At the r2SCAN meta-GGA level, GdScIr4 in F-43m shows a magnetic moment of 1.17 μ_B/atom.